Simulation summary

[DFT (PBEsol)] Al1 Cu2 Sc4 Zn1 (space group R-3m, rhombohedral), neutral Vac_Zn defect, 32-atom cell, from the pure elements: E_f = 1.3 eV
[v2-sregTM] Pd8 Ta1 (space group I4/mmm, tetragonal), (100) facet, 16.5 Å film: density of electronic states g(E) within roughly 0.2 eV on either side of the Fermi level = 0.881 states/eV per atom
[HSE06 hybrid DFT] Hf1 Ni1 Sc1, (001)-oriented film, about 8 Å thick (on the ordered crystal's own axes), with Lu for the outermost Sc: work function φ = 2.9 eV
[rev-vdW-DF2] Bi4 S2 Sb2 Te7, 2D form (remark: doubtful): EA = 4.8 eV
[r2SCAN meta-GGA] A15 Ta3Au, Au-site vanadium, 1 in 8: substitution energy = -0.9 eV
[DFT (PBEsol)] WO3 (tungstia) (space group P63cm, hexagonal), N_O defect (next to 1 W), 1 in 18: net μ_spin per cell = 1 μB, highest spin magnetic moment among all atomic sites = 0.420 μB
[DFT (PBEsol)] Cu1 Nb6 Ni1 (space group I4/mmm, tetragonal), (100) facet, 4.6 Å film: work function φ = 4.5 eV
[HSE06 hybrid DFT] Bi2 Cu1 Zr6 (space group P31m, trigonal), Sb_Bi defect, 1 in 6: substitution energy = -0.9 eV
[HSE06 hybrid DFT] Co2 Ga8 Mn1 (space group Cmmm, orthorhombic), (110) facet, 12.8 Å film: magnetic moment = 0.4 μB/atom
[HSE06 hybrid DFT] Ca1 F6 In1, (001)-oriented film, about 13 Å thick: density of electronic states g(E) within roughly 0.2 eV on either side of the Fermi level = 1.444 states/eV per atom
[HSE06 hybrid DFT] Sc2AuGa3 (space group P3m1), (11-20) surface, 10.8 Å film: work function φ = 4.3 eV
[DFT (PBEsol)] I5 K1 Rb4 (space group I4/mmm, tetragonal): calculated band gap Eg = 3.8 eV
[PET-OMat-S (machine-learned potential)] Au6CuAl2 (space group Fmmm), (001) surface, 6.2 Å film: surface energy per unit area = 0.9 J/m2
[PET-OMAD-S (machine-learned potential)] Cs1 Na1 S2 Zn1 (space group C2/c, monoclinic): volume per atom = 26 Å^3/atom
[LDA (VWN)] CdI2-type palladium ditelluride, Ir_Pd defect, 25% Ir: density of electronic states g(E) within roughly 0.4 eV on either side of the Fermi level = 0.443 states/eV per atom
[TM] Ca1 Cl1 O2 Y1 (space group C2/m, monoclinic) (remark: doubtful): harmonic average of the effective mass of holes over crystal directions = 1.748 m0
[r2SCAN meta-GGA] Na1 Rb1 Se1 (space group P4/nmm, tetragonal), (100) facet, 12.0 Å film: IP = 3.9 eV
[DFT (PBEsol)] Al1 Ti2 (space group Pnma, orthorhombic), (010) facet, 9.0 Å film: density of electronic states g(E) within roughly 0.2 eV on either side of the Fermi level = 1.256 states/eV per atom
[r2SCAN meta-GGA] beta-gallium sesquiselenide, Cl_Se defect (site 2 of 3), 1 in 30: a = 6.732 Å, unit-cell edge length b = 11.84 Å, unit-cell parameter c = 6.701 Å, ⟨d⟩ from the doped site to its 3 NNs = 2.550 Å, change in average atomic volume = 1.005 %
[r2SCAN meta-GGA] Cu3 Mg1 Zn2 (space group P63/mmc, hexagonal), (10-10) facet, 3.6 Å film: average nearest-neighbour interatomic distance = 2.456 Å, film thickness t from the outermost nuclear positions = 2.311 Å, minimum atomic pair distance r_min = 2.371 Å
[r2SCAN+rVV10] Pt1 Se2 Ta1 Te2 (space group P-3m1, trigonal), As_Se defect, 1 in 8: density of electronic states g(E) within roughly 0.4 eV on either side of the Fermi level = 0.364 states/eV per atom
[r2SCAN+SOC] B4 Ta3 (space group Immm, orthorhombic), Ga_B defect (9-fold site), 1 in 20: density of electronic states g(E) within roughly 0.4 eV on either side of the Fermi level = 0.271 states/eV per atom
[r2SCAN meta-GGA] Ge1 P1 Ru2 Sr1 (space group I4mm, tetragonal), Fe_Ru defect, 1 in 10: substitution energy = 1.2 eV
[DFT (PBEsol)] F5 K1 Rb4 (space group I4/mmm, tetragonal): B0 = 29 GPa